formula; symmetry; functional; result
Y2TeS2; #71; r2SCAN+rVV10; "Y RMS displacement per axis at 0 K 0.040 Å; Te RMS displacement per axis at 0 K 0.052 Å; S RMS displacement per axis at 0 K 0.051 Å"
Na2CrTi2Se6; P-1; r2SCAN; "Na RMS displacement per axis at 0 K 0.074 Å; Cr RMS displacement per axis at 0 K 0.044 Å; Ti RMS displacement per axis at 0 K 0.050 Å; Se RMS displacement per axis at 0 K 0.043 Å"